[DFT-HSE06] Na2SiS3 in Cmc21: crystal density = 1.960 g/cm^3, average nearest-neighbor distance = 2.336 Å, a-axis lattice constant = 12.96 Å, b = 7.670 Å, lattice parameter c = 5.801 Å, mean bond length between the Na site and its 4 nearest neighbours = 2.828 Å
[DFT-HSE06] SnKCs2OF5 in I4mm: crystal density = 4.396 g/cm^3, average nearest-neighbor distance = 2.300 Å, a-axis lattice constant = 6.575 Å, lattice parameter c = 9.343 Å, mean bond length between the Sn site and its 6 nearest neighbours = 2.021 Å
[DFT-PBEsol] MnRh3Al2 in P4/mmm (remark: not the ground state): crystal density = 8.702 g/cm^3, average nearest-neighbor distance = 2.566 Å, a-axis lattice constant = 2.985 Å, lattice parameter c = 8.946 Å, first-shell ⟨d⟩ at the Rh site = 2.720 Å
[DFT-r2SCAN] AgRuW2 in P4/mmm: crystal density = 15.62 g/cm^3, average nearest-neighbor distance = 2.748 Å, a-axis lattice constant = 3.887 Å, lattice parameter c = 4.058 Å, mean bond length between the Ag site and its 12 nearest neighbours = 2.789 Å
[DFT-r2SCAN] Ga2Ti5 in C2/m: crystal density = 5.537 g/cm^3, average nearest-neighbor distance = 2.737 Å, a-axis lattice constant = 9.479 Å, b = 3.714 Å, lattice parameter c = 6.482 Å, lattice angle β of the conventional cell = 95.45 deg
[DFT-r2SCAN] Al4CoZnO8 in F-43m: crystal density = 4.526 g/cm^3, average nearest-neighbor distance = 1.918 Å, a-axis lattice constant = 8.086 Å, mean bond length between the Zn site and its 4 nearest neighbours = 1.949 Å
[DFT-PBEsol] Pd3Cu3C2 in R32: crystal density = 9.245 g/cm^3, average nearest-neighbor distance = 1.982 Å, a-axis lattice constant = 5.003 Å, lattice parameter c = 13.27 Å, mean bond length between the Pd site and its 2 nearest neighbours = 2.014 Å
[r2SCAN+D3(BJ)] TlGeS3 in P-31m: crystal density = 5.328 g/cm^3, average nearest-neighbor distance = 2.323 Å, a-axis lattice constant = 6.401 Å, lattice parameter c = 6.555 Å, mean bond length between the Tl site and its 6 nearest neighbours = 2.764 Å